Computed values

Formula & Space group & Case & Method & Remark & Heat of formation [eV atom⁻¹] \\
\hline
TaTiGe$_2$Si$_2$ & F222, No. 22 & - & r²SCAN+rVV10 & doubtful: it includes the strain energy of another functional's geometry & -0.39 \\
Hf5Si4N & R-3m & - & revTPSS & doubtful: it includes the strain energy of another functional's geometry & -0.72 \\
ordered Mg$_{0.5}$Zn$_{0.5}$O & P3m1, No. 156 & P3m1 order with 17% unlike pairs & DFT-PBEsol & - & -2.10 \\
MoNbTaP$_3$ & Amm2, No. 38 & - & DFT (r2SCAN) & - & -0.92 \\
Nb3Co3Ge2Si & P-6 & - & DFT-PBEsol & - & -0.55 \\
Li$_2$AlBZrO$_6$ & R3m, No. 160 & - & DFT-PBE & - & -2.44 \\
Be2Ru & P63/mmc & - & PW91 & doubtful: it includes the strain energy of another functional's geometry & -0.31 \\
Al$_6$Ti$_5$Rh & P4/mmm, No. 123 & - & MACE-MPA-0 (machine-learned potential) & - & -0.51 \\